Crystal & Symmetry & Functional & Calculated band gap in the presence of spin-orbit coupling [eV] \\
\hline
NiIr2Cu & P4mm & r2SCAN meta-GGA & 0.00 \\